Calculated properties

* cuprostibite (Cu$_{2}$Sb), Pb$_{\mathrm{Sb}}$ defect, dopant: Pb, 12.5%: DFT (r2SCAN) density of states within about 0.4 eV of the Fermi level 0.286 states/eV per atom
* ScTaB$_{4}$ (scandium tantalum boride) (space group Pmmm), neutral Sc$_{\mathrm{Ta}}$ defect, periodic cell with 24 atoms: optB88-vdW density of states within about 0.4 eV of the Fermi level 0.151 states/eV per atom
* alpha-Ta2C (space group P-3m1): DFT (LDA) density of states within about 0.4 eV of the Fermi level 0.320 states/eV per atom
* Hf$_{5}$TiN$_{6}$ (hafnium titanium nitride) (space group P4/mmm), Zr$_{\mathrm{Hf}}$ defect (site 1 of 3), dopant: Zr, 20%: DFT (PBEsol) density of states within about 0.4 eV of the Fermi level 0.338 states/eV per atom
* Fe2CoNi (space group P4/mmm), Ga substituting for Co, 12.5% Ga: DFT (LDA) density of states within about 0.4 eV of the Fermi level 1.275 states/eV per atom, spin polarisation near the Fermi level 2.44 %, net spin moment of the cell 46.71 μB, largest spin moment on one atom 2.160 μB
* ZrTiN$_{2}$ (zirconium titanium nitride) (space group R$\bar{3}$m): optB86b-vdW density of states within about 0.4 eV of the Fermi level 0.373 states/eV per atom
* NbWSe4 (space group P-6m2), neutral Se vacancy (next to 3 W), 24-atom cell: rVV10 (remark: doubtful) density of states within about 0.4 eV of the Fermi level 0.488 states/eV per atom
* L12 YPt3 (space group Pm-3m), neutral Pt vacancy, 32-atom cell: DFT (PBEsol) density of states within about 0.4 eV of the Fermi level 0.568 states/eV per atom
* rock-salt ThN (space group Fm-3m), S substituting for N, 1 in 16: DFT (r2SCAN) density of states within about 0.4 eV of the Fermi level 0.433 states/eV per atom
* Ti$_{2}$CN (space group P4/mmm), Ge$_{\mathrm{C}}$ defect, 1/8 substitution: vdW-DF2 density of states within about 0.4 eV of the Fermi level 0.352 states/eV per atom
* Pt-Ni-Al compound Pt$_{3}$NiAl$_{4}$ (space group R3): revPBE (remark: doubtful) density of states within about 0.4 eV of the Fermi level 0.200 states/eV per atom
* Ag-Cu-Al compound AgCuAl (space group Imm2), neutral Al$_{\mathrm{Cu}}$ defect, periodic cell with 27 atoms: r²SCAN+D4 density of states within about 0.4 eV of the Fermi level 0.210 states/eV per atom
* CoNi$_{3}$O$_{6}$ (cobalt nickel oxide) (space group R3): DFT (PBE) density of states within about 0.4 eV of the Fermi level 0.510 states/eV per atom, spin polarisation near the Fermi level 44.41 %, largest spin moment on one atom 1.007 μB, energy of mixing from Ni2O3 and Co2O3 in the R-3c structure -8.810 meV/atom
* Hf₂SSeTe₂ (space group #156), Fᵢ⁰ center, 24-atom host supercell: PBE+D3(BJ) density of states within about 0.4 eV of the Fermi level 0.191 states/eV per atom
* Ti$_{2}$NbVN$_{4}$ (titanium niobium vanadium nitride) (space group Pmmm), H$_{\mathrm{N}}$ defect (next to 2 Nb and 4 Ti), dopant: H, 25%: DFT (PBEsol) density of states within about 0.4 eV of the Fermi level 0.525 states/eV per atom
* Al$_{3}$N$_{2}$P (space group P3m1), Cd$_{\mathrm{Al}}$ defect (next to 1 N), dopant: Cd, 16.7%: AM05 density of states within about 0.4 eV of the Fermi level 0.167 states/eV per atom
* ε-HfH$_{2}$ (space group I4/mmm), neutral Hf$_{\mathrm{i}}$ defect, periodic cell with 24 atoms: DFT (PBE) density of states within about 0.4 eV of the Fermi level 0.254 states/eV per atom
* LaYCu$_{2}$Sb$_{4}$ (lanthanum yttrium copper antimonide) (space group P4mm), neutral B$_{\mathrm{i}}$ defect, periodic cell with 32 atoms: DFT (PBE) density of states within about 0.4 eV of the Fermi level 0.255 states/eV per atom
* Co$_{3}$NiSi$_{8}$ (cobalt nickel silicide) (space group Pm$\bar{3}$m), In$_{\mathrm{Si}}$ defect, 1/16 substitution: DFT (r2SCAN) density of states within about 0.4 eV of the Fermi level 0.292 states/eV per atom
* TiFe$_{6}$Ge$_{6}$ (titanium iron germanide) (space group P6/mmm), Si$_{\mathrm{Ge}}$ defect (site 1 of 3), dopant: Si, 5.56%: WC density of states within about 0.4 eV of the Fermi level 0.843 states/eV per atom, spin polarisation near the Fermi level -15.58 %, net spin moment of the cell 35.53 μB, largest spin moment on one atom 1.958 μB
* Ta$_{3}$C$_{2}$Si (space group P6$_{3}$/mmc): PBE+SOC density of states within about 0.4 eV of the Fermi level 0.450 states/eV per atom
* Hf3ZrC2N2 (space group Pmm2), neutral N vacancy (next to 6 Hf), 32-atom cell: DFT (r2SCAN) density of states within about 0.4 eV of the Fermi level 0.218 states/eV per atom
* TaNbN (tantalum niobium nitride) (space group Cm), Sn$_{\mathrm{Nb}}$ defect (site 2 of 2), dopant: Sn, 16.7%: DFT (PBEsol) density of states within about 0.4 eV of the Fermi level 0.395 states/eV per atom
* Hf2Ta3Nb3C8 (space group P1), neutral C vacancy (site 5 of 8), 32-atom cell: DFT (PBE) density of states within about 0.4 eV of the Fermi level 0.317 states/eV per atom